DFT results

GaTe2Se4Cl3 (Cm) / rev-vdW-DF2 / computed energy gap: 1.08 eV